Computed values

Crystal, Space group, Method, G [GPa], Young's modulus [GPa]
scandium hafnium sulfide (Sc4Hf3S12), C2/m, r2SCAN+rVV10, 28, 68